Computed values

r²SCAN+rVV10 gives CF3C2H4SH adsorbed on clean (111) surface of copper (simulation cell cross-section 0.88 nm²) a shortest distance from the molecule's S to the surface's Cu of 2.34 Å and a net Bader charge of the adsorbed molecule of 0.04 e.